Si-doped rutile TiO2 (1 Si replacing Ti in 8 formula units) ((110) layer, -2% equibiaxial strain, C2/m monodomain, rutile aristotype axes a ≤ b, constant-strain conditions at 0 K) was studied in DFT-PBEsol (remark: the same calculation in r2SCAN+rVV10 missed its lab check; for one orientation of the dopants; undoped rutile TiO2 comes out much too soft), where its lowest principal static permittivity equals 40.8, its middle principal static permittivity equals 58.9 and its highest principal static permittivity equals 64.3. the reaction Mo((CH3)3CN)2(N(CH3)2)2* → Mo((CH3)3CN)(N(CH3)2)2* + (CH3)3CN* on Si-terminated tetragonal MoSi2(112) precovered with 15.7 Si per nm² (A = 1.65 nm²) was studied in r2SCAN+rVV10//rev-vdW-DF2 (remark: the same calculation in rev-vdW-DF2 missed its lab check on clean surfaces' barriers; the surface itself rearranges; the layer rearranges into a lower form than its reference; the search may have missed a lower arrangement of the layer; the layer is metastable; only an estimate, as no saddle converged), where its activation barrier from the adsorbed reactant equals 1.59 eV and its energy of the transition state relative to the gas-phase reactant equals -1.76 eV. Within a collision-limit estimate on r2SCAN-D4//PBE0-D3(BJ), the gas-phase reaction [InMe2Br]2 → 2 InMe2Br (remark: not checked against measurements) is found to have a log10 of an upper bound on the high-pressure rate constant in s⁻¹ (200 °C) of 5.1, a log10 of an upper bound on the high-pressure rate constant in s⁻¹ (300 °C) of 7.6 and a log10 of an upper bound on the high-pressure rate constant in s⁻¹ (400 °C) of 9.4. La-doped wurtzite Al0.67Sc0.33N with La on 8.33% of cation sites ((0001) film, +1% biaxial strain, one Al28Sc16La4N48 SQS, lowest-barrier unconstrained switching path found, 48 f.u.) was studied in DFT-r2SCAN (remark: not checked against measurements), where its switching barrier equals 55.2 meV per formula unit.